Calculated properties

formula  space group  method  formation energy [eV/atom]  measured
Ta4WRe5  R-3m  DFT-PBE  -0.32  -
monoclinic HfO2  P21/c  DFT-r2SCAN  -3.80  formation enthalpy -1113 kJ/mol (monoclinic, 298 K)
LaBi₂  C2/m  r2SCAN+rVV10  -0.89  -
Sr₂CuPdO₄  P2₁/m  DFT-r2SCAN  -1.86  -
MoP₂  C2/m  DFT-r2SCAN  -0.52  -
TbDyO₂Cl₂  Pmma  DFT-PBE  -3.09  -
NiMnO(SO₄)  C2/c  r2SCAN+U  -1.60  -
ReF4  P-1  DFT-r2SCAN  -2.22  -